Cs3FeBr5 (I4/mcm): calculated and measured properties

Lattice constant a
- calculated, r2SCAN: 9.711 Å
- calculated, HSE06: 9.844 Å
- expt.: 9.6 Å (Cs3CoCl5 type, powder, X-ray diffraction)

Lattice constant c
- calculated, r2SCAN: 15.14 Å
- calculated, HSE06: 15.36 Å
- expt.: 15.35 Å (Cs3CoCl5 type, powder, X-ray diffraction)